[DFT (PBE)] PdNiGeSi(110) slab [No. 25], 4.7 Å film: E_vac − E_F = 4.66 eV
[DFT (PBEsol)] WRuO4 [Cmmm], (100) surface, 10.1 Å film: E_vac − E_F = 5.61 eV
[r2SCAN meta-GGA] HfTiC2(110) slab [No. 123], 8.9 Å film: E_vac − E_F = 4.06 eV
[DFT-LDA] La3Sc, slab cut parallel to the (0001) plane, about 8 Å thick: E_vac − E_F = 3.40 eV
[DFT (PBE)] nickel monohydride (NiH) [No. 225], (001) facet, 5.5 Å film: E_vac − E_F = 4.59 eV
[DFT (PBEsol)] TaWMo [Amm2], (010) surface, 4.5 Å film: E_vac − E_F = 4.65 eV
[DFT (PBEsol)] Ti2NbCN2(001) slab [No. 71], 13.7 Å film: E_vac − E_F = 3.24 eV
[revPBE] half-Heusler NbRuSb [F-43m], (110) surface, 6.6 Å film: E_vac − E_F = 3.77 eV